Calculated properties

transition-state theory on r2SCAN+rVV10 run on organosilicate glass (SiCOH) with one methyl group to three Si (modelled as Si30C10O55H30), reaction Si-O + CH3OH → Si-OCH3 + H-O of one molecule with one Si-O bond, at one 1.6 Å bond picked as typical, with the attacked Si bonded to 4 O, and the leaving O to 2 Si at an angle of 147° to the bond (remark: not checked against measurements; the glass is a bond-switching model; may be several orders of magnitude too high; leaves out any barrier to the bond's final parting; no tunnelling or back reaction) finished: intrinsic rate constant at 25 °C with the molecule in place at the bond (log10 of the value in s⁻¹) = -21.4, log10 per-bond rate (s⁻¹, equilibrated with 1 bar of gas, 25 °C) = -24.1
r2SCAN run on monoclinic HfO2, carbon-tin pair (C_O–Sn_Hf), O site with Hf coordination number 3 and average bond distance 2.08 Å, supercell moment 1 μB for charge +1, 2 μB for charge 0 (remark: one charge is never the lowest (negative U); the spin is unsure; the host also self-traps holes; such energies were too low in their lab check) finished: vertical photoluminescence energy for hole capture at charge 0 = 0.06 eV
rev-vdW-DF2//r2SCAN+rVV10 run on OH adsorbed on α-cristobalite SiO2(101) with 4.9 NH2 per nm², coverage 0.61 per nm², reacted: its O on 1 Si, H2N came loose from the slab, and in the surface 1 Si-N bond opened (remark: not checked against measurements; the surface is metastable, as it has a lower form; other products may be lower) finished: E_ads for reactive adsorption from the gas phase (negative if exothermic) = -1.24 eV
r2SCAN+rVV10 run on Sb_5/MgO(100) (clean surface), without surface reaction (remark: this method missed its lab check; the flat form isn't level) finished: total energy difference, heaped or upright configuration minus flat-lying configuration = -0.46 eV
DD-PBE0 on r2SCAN geometries run on interstitial Pd in amorphous Si3N4, EF halfway between the valence and conduction band edges (remark: not checked against measurements; a learned potential made the glass; the guest binds to a flaw of the glass in some cells) finished: energetically favoured charge state = 0.00 e
RPBE on rescaled rev-vdW-DF2 geometries run on N diffusion into the stepped Rh(211) surface, 1.4 N atoms per nm², from the lowest-energy adsorption site to the lowest-energy subsurface site at depth ≤ 2.15 Å (remark: the same calculation in rev-vdW-DF2 missed its lab check) finished: overall activation barrier Ea (not ZPE-corrected) = 1.56 eV
RPBE on r2SCAN geometries run on TiRu (Pm-3m), hafnium incorporated on the titanium sublattice, chemical-potential range limited by precipitation of the pure elements or by vacancies forming spontaneously, without other compounds as competing phases (remark: not checked against measurements) finished: heat of solution of bulk hafnium at the Ru-rich limit = -1.26 eV, heat of solution of bulk hafnium at the Ti-rich limit = 0.22 eV
transition-state theory on ωB97M-V//r2SCAN+rVV10 run on fluorinated m-ZrO2(-111), F areal density 18.0 × 10¹⁴ cm⁻², ligand transfer F* + AlCl(CH3)2 → Cl* + AlF(CH3)2, which hands Cl to a top Zr atom (originally bonded to 5 F and 3 O; already with 1 Cl in place of as many F), in-plane supercell area: 1.33 nm2 (remark: r2SCAN+rVV10 missed its lab check on barriers; a lower path may exist; the products lie above the transition state; the starting surface has a lower form; the surface is metastable, as it has a lower form) finished: log10 of the gas-surface reaction rate per open site in s⁻¹ at 1 Torr and 350 °C, gas phase as the initial state = 4.3, log10 of the rate coefficient in s⁻¹ for crossing the activation barrier from the adsorbed state, 150 °C = 3.3, log10 of the rate coefficient in s⁻¹ for crossing the activation barrier from the adsorbed state, 250 °C = 5.0, log10 of the rate coefficient in s⁻¹ for crossing the activation barrier from the adsorbed state, 350 °C = 6.2
rev-vdW-DF2 run on the reaction SiH4* → SiH3* + H* on Ru(0001) precovered with 11.8 F per nm², 1.02 nm² cell (remark: the barrier may be too high, as the path starts above the reactants' lowest state; the layer rearranges into a higher form than its reference, and a lower one may exist; a lower path, on which other bonds change too, may exist; the barrier may be too low, as DFT didn't follow the whole path) finished: transition-state Si–H bond length for the bond being broken = 2.08 Å, magnitude of the TS imaginary frequency with the slab atoms held fixed = 300 cm-1, net charge on the adsorbate at the saddle point (Bader partitioning) = 0.31 e, ZPE correction to Ea,fwd = -0.07 eV
HSE06 ΔSCF on r2SCAN+rVV10 geometries run on Si0.5Ge0.5(100), with OH on each dimer's Si and H on its Ge, on alternate sides of the row, surface Ge atom (bonded to 3 Si, and to Sn of the adsorbate; 1.5 Å below the adsorbate-free surface's top heavy atom) beside reacted Sn(NMe2)4 (turned into C8H26N4Sn (with H2 from the slab, on Ge)), coverage 0.82 per nm² (remark: its lab check passed, but had no case like this; one random arrangement of the alloy; a 3p hole stands in for the 3d one; other products may be lower) finished: EB(Ge 3d5/2) (adsorbate-free surface E_vac = 0, calibrated to one experimental line) = 33.63 eV, EB(Ge 3d5/2) − EB(substrate Ge 3d5/2) = 0.21 eV
HSE06 run on 4H-SiC (P63mc), boron-vacancy pair (B_C–V_Si), hh configuration (C at an h site, Si at an h site), magnetic moment 0 μB in charge state +1 and 1 μB in charge state 0 (remark: one charge is never the lowest (negative U); the same atoms are lower as another defect; the spin is unsure; it has rearranged away from the named sites) finished: generalised configuration coordinate offset ΔQ between the +1 and 0 charge states = 1.66 amu^½ Å, maximum atomic displacement between charge states +1 and 0 = 0.19 Å
DD-RSH-CAM run on ordered Mg0.125Zn0.875Se (F-43m), beryllium incorporated on the zinc sublattice, ordered alloy, 24g Wyckoff site, 4-fold Se coordination, average bond length 2.46 Å finished: Be–Se nearest-neighbour bond length for charge 0 = 2.25 Å, off-centre displacement of the Be atom at charge 0 = 0.02 Å
rev-vdW-DF2 run on reaction CoCp(CO)2* → Co(CO)2* + (Cp)* on Si-terminated CoSi2(111) precovered with 2.0 (Cp) per nm², periodic surface cell of 1.49 square nanometres (remark: this method missed its lab check on clean surfaces' barriers; the layer rearranges into a higher form than its reference, and a lower one may exist; the search may have missed a lower arrangement of the layer; DFT didn't follow the whole path; the clean surface's value is doubtful) finished: difference in gas-referenced transition-state energy between the covered and clean surfaces (covered − clean) = 0.73 eV
HSE06-D3//r2SCAN+rVV10 run on octafluorocyclobutane adsorbed on chlorinated rutile TiO2(110), with 2.6 terminal Cl and 2.6 bridging Cl per nm², molecular adsorption, coverage 0.87 nm⁻² (remark: not checked against measurements; depends on the slab's thickness) finished: E_slab+ads − E_slab − E_ads,free = -0.53 eV
r2SCAN with semicore states run on non-crystalline In-Zn oxide of metal composition In:Zn = 1:2, In atom (bonded to 6 O at 2.12 to 2.30 Å), non-defective cell, melt-quench realization 6 (remark: such values missed their lab check, which had only other elements; a learned potential made the glass) finished: quadrupole coupling constant C_Q of ¹¹⁵In = 107 MHz
DD-r2SCAN run on α-Al2O3, rhenium incorporated on the aluminum sublattice, lowest-energy configuration for each charge state (remark: not checked against measurements) finished: V_rel (q = +1, EF = VBM) = 8.0 Å^3, relaxation volume for q = +1, EF at the CBM = 16.1 Å^3
B3LYP-D4/C-PCM run on second transition state in the aqueous oxidation of the Si-Si bond of SiF-Si at a corner of a ten-atom cage cut from silicon and capped with H, as on a (111) face (a cluster model of silicon) by H2O2 with F⁻, 3 further explicit waters, etchant at 1 mol/L, its parts already together, multistep oxidation; at this point: Si-O forms, Si-Si breaks, O-O breaks and H transfer finished: Si–Si distance to the leaving group = 2.450 Å, abs(ν_imag) = 404 cm-1
LC-ωPBE-D3(BJ)/SMD//B3LYP-D4 run on Si–N bond-breaking reaction in the etching of SiCN by aqueous OH⁻ with N(CH3)4⁺, modeled by the Si(CH2SiH3)(OH)2-NHSiH3 cluster, 1 M pre-complexed etchant, +3 explicit H2O, associative route, alternative to the lowest route found (remark: this method missed its lab check; ωB97M-V's Si-N barriers are far below those from measured etch rates) finished: Gibbs energy of activation at 25 °C taken as the largest increase from the reactants or any preceding minimum = 70.1 kJ mol⁻¹
transition-state theory on rev-vdW-DF2//r2SCAN+rVV10 run on F-covered Si(111), reaction H(g) + F* → HF(g) (abstraction by a radical) at a surface Si atom, 1.15 nm² cell (remark: r2SCAN+rVV10 missed its lab check on barriers) finished: common logarithm of the barrier-crossing frequency per free site, in s⁻¹, from the gas at 1 Torr and 400 °C = 2.8, common logarithm of the barrier-crossing frequency per free site, in s⁻¹, from the gas at 1 Torr and 600 °C = 3.9, common logarithm of the barrier-crossing frequency per free site, in s⁻¹, from the gas at 1 Torr and 800 °C = 4.5, common logarithm of the barrier-crossing frequency per free site, in s⁻¹, from the gas at 1 Torr and 1000 °C = 5.0
optB88-vdW//rev-vdW-DF2 run on the reaction TaCp(CO)3* → TaCp(CO)2* + CO* on N-terminated ε-TaN(10-11) (remark: the same calculation in rev-vdW-DF2 missed its lab check; the saddle has no imaginary mode on a rigid slab; an earlier saddle may be higher) finished: activation energy (Ea) relative to the adsorbed reactant state = 0.24 eV
r2SCAN with half a core hole run on amorphous Ga-Zn oxide (Ga:Zn = 1:1), O atom (neighbours Ga at 1.83 Å (which has 4 O), Ga at 1.86 Å (4 O), Zn at 2.03 Å (4 O)), defect-free, quenched sample 6, 1 eV broadening, energy scale calibrated to ZnO's measured peak (remark: not checked against measurements; a learned potential made the glass) finished: O K-edge absorption cross section at the 1st of 3 peaks = 0.96 Mb, oxygen K-edge photoabsorption cross section at peak 2 of 3 = 0.98 Mb, photoabsorption cross-section σ at the 3rd of 3 O K-edge peaks = 0.44 Mb
r2SCAN run on hafnium at the coincidence-lattice interface of molybdenum (110) with the oxygen-terminated (0001) face of α-quartz SiO2, A = 1.19 nm² per solute, coincidence lattice of 17:6 surface meshes, azimuthal rotation 4.7°, SiO2 strained by -0.9% and -4.3% (remark: not checked against measurements; an idealized interface, with no sites tried inside the SiO2; the partner has distorted; the conductor would break within itself first; the fracture surfaces are metastable; the bare oxygen-rich face may have a lower form) finished: E_seg,FS (solute, bulk Mo substitutional site to Mo fracture surface, negative if bound) = -0.79 eV
r2SCAN on HSE06 geometries run on monoclinic Ga2O3, germanium-magnesium pair (Ge_Ga–Mg_Ga), charge +1, spin 1/2, on the Ga site with 4 O at a mean 1.84 Å and the Ga site with 6 O at a mean 2.00 Å, about C1 symmetry, nucleus: Ge with 4 O at 1.73 to 1.77 Å, part of the defect, 3.71 Å from the atom with the most spin (remark: the isotropic part lacks core polarization) finished: isotropic component of the germanium-73 hyperfine tensor = 0.38 MHz, uniaxial part (A∥ − A_iso)/2 of the Ge-73 hyperfine tensor = -0.05 MHz
r2SCAN+rVV10 run on wurtzite Al0.75Y0.25N(0001) thin-film capacitor with its top and bottom W(110) electrodes shorted together, 8 cation planes thick, ordered alloy with zigzag chains of the rarer cation, bcc W strained to fit the film, single domain, at the interface that the polarization points away from (remark: not checked against measurements; the electrode is strained by up to 5.4%; an interface reacted) finished: areal density of Y(film)–W(electrode) contacts = 13.4 per nm², closest Y(film)···W(electrode) contact = 2.94 Å, interatomic distance averaged over Y(film)···W(electrode) contacts = 3.50 Å